r²SCAN gives the (10-12) surface of Hf2GeB2 [P63/mmc] an electron work function of 3.78 eV. r²SCAN predicts that the (103) Sc₃C₂ surface [Fddd, #70] has an electron work function of 3.44 eV. r²SCAN gives the (210) surface of ScNiP [Pnma] (no spin) an electron work function of 3.77 eV. PBEsol gives the (10-10) surface of VRe3C2 [P63/mmc] an electron work function of 4.92 eV. r²SCAN predicts that the (111) type-VII clathrate SrB₃C₃ surface has an electron work function of 3.57 eV. r²SCAN gives the (311) MnFeB surface [Fmmm, #69] an electron work function of 4.44 eV. r²SCAN predicts that the (100) surface of Zr2Ti3N6 [Cmmm] has an electron work function of 2.99 eV. PBEsol predicts that the (01-12) surface of SrZr2N3 [P-3m1] has an electron work function of 1.95 eV.